DFT results

With PBE, we obtain for Ni₃PdSi₄ [Pm, #6] ((100) plane strained biaxially by +0.75%) a lattice constant a of 5.281 Å, a lattice constant b of 3.397 Å, a lattice constant c of 5.831 Å, a density of 6.268 g/cm³, a mean distance to the nearest neighbour of 2.328 Å and a shortest distance from Si to its first shell of neighbours of 2.262 Å.

With PET-OMAD-S (machine-learned potential), we obtain for Cd₆SeSTe₄ [P3, #143] ([11̄00] axis strained uniaxially by +1.2%) a volume of 32 Å³/atom.

With LAK, we obtain for ordered Hf₀.₂₅Ti₀.₇₅Si [Pm, #6] (remark: doubtful: it includes the strain energy of another functional's geometry) an energy of formation of -0.7 eV/atom.

With PBEsol, we obtain for Ru₂TaTi [Fm3̄m, #225] a lowest optical phonon at the zone centre (negative if imaginary) of 167.4 cm⁻¹.

With PBE, we obtain for BST50 (BaSrTi₂O₆) [P4/mmm, #123] ((100) plane strained biaxially by +2.4%) an energy relative to the unstrained cell of 13.11 meV/atom and a mean in-plane stress, positive in tension of 6.816 GPa.

With SCAN, we obtain for Pt2NI [P-4m2] a density of states within about 0.2 eV of the Fermi level of 0.378 states/eV per atom and a mean Fermi velocity of 2.642 10⁵ m/s.

With PBE+D3(BJ), we obtain for WSTe [P-6m2] a volume of 20 Å³/atom.

With PBE, we obtain for CuAu-ordered In₀.₅Ga₀.₅Sb [P4̄m2, #115] ((110) plane strained biaxially by -1.5%) an energy relative to the unstrained cell of 3.026 meV/atom and a mean in-plane stress, positive in tension of -0.987 GPa.

Calculations on Ge₅Si [P3̄m1, #164] ((0001) plane strained biaxially by -1%) with GFN1-xTB (tight binding) yield a volume of 24 Å³/atom.

With r2SCAN, we obtain for a free-standing 2D crystal of SnHfSSe₃ (strained +3% along both in-plane axes) a theoretical smallest direct gap of 0.887 eV.

Calculations on Al2PAs [P-4m2] with HSE06@PBE yield a theoretical smallest direct gap of 2.130 eV.

Calculations on MnPTe3 [R-3] with rev-vdW-DF2 yield an energy of formation of 0.0 eV/atom.

Calculations on GaInAsSb [Pm, #6] with PBEsol yield an energy of formation of -0.1 eV/atom.

Calculations on Zr₂HfN₃ [P3̄m1, #164] (+2.25% strain along [0001], no Poisson relaxation) with CHGNet 0.3.0 (machine-learned potential) yield an energy relative to the unstrained cell of 5.187 meV/atom and a uniaxial stress, positive in tension of 6.070 GPa.

With AM05, we obtain for Cd₅S₂SeTe₂ [I4̄m2, #119] ([001] axis strained uniaxially by +1.2%) an energy relative to the unstrained cell of 0.320 meV/atom and a uniaxial stress, positive in tension of 0.295 GPa.

Calculations on lanthanum hexaboride (LaB₆) [Pm3̄m, #221] (pressure: 2.5 GPa) with SCAN yield a density of states within about 0.2 eV of the Fermi level of 0.119 states/eV per atom.